Simulation summary

- interstitial H in amorphous InGaZnO4 (cooled at 270 K/ps), 168-atom sample no. 6: r2SCAN + transition-state theory (remark: a learned potential made the glass; the activation energy is too high, to judge by measurements) log₁₀(D / cm² s⁻¹) at 300 °C for EF = E_CBM, including trapping at q = -1 -13.2
- an O vacancy in amorphous In-Ga-Zn oxide (In:Ga:Zn = 3:2:1), 174-atom sample no. 2: HSE06 + transition-state theory with r2SCAN prefactors (remark: a learned potential made the glass; not checked against measurements; the highest saddle's energy is only estimated; corrected for the glass's own relaxation) log₁₀(D / cm² s⁻¹) at 100 °C for EF = E_CBM, including trapping at q = 0 -20.7, log₁₀(D / cm² s⁻¹) at 200 °C for EF = E_CBM, including trapping at q = 0 -16.3, log₁₀(D / cm² s⁻¹) at 300 °C for EF = E_CBM, including trapping at q = 0 -13.5, log₁₀(D / cm² s⁻¹) at 400 °C for EF = E_CBM, including trapping at q = 0 -11.6